Computed values

Formula & Symmetry & Case & Theory & Remark & Result \\
\hline
TiMo$_{2}$Si$_{2}$C$_{5}$ & R3m, no. 160 & +2% biaxial strain parallel to (0001), zero out-of-plane strain & PET-OMAD-S (machine-learned potential) & without LO-TO splitting & top optical phonon 758 cm-1 \\
Sr$_{4}$AsBiO & I4mm, no. 107 & - & DD-r2SCANH & - & calculated smallest direct gap 2.150 eV \\